* Ti3GeO8 in Cm: revPBE direction-averaged hole mass m_h (harmonic mean) 2.180 m_0
* HfMoN2 in P-3m1: r2SCAN meta-GGA formation energy from the elements -1.01 eV atom⁻¹
* TiCoGe in P-62m: PET-OMat-S (machine-learned potential) mean atomic volume 13.8 Å^3/atom
* CdZnAsBr in R3m: DFT-LDA mean atomic volume 27.3 Å^3/atom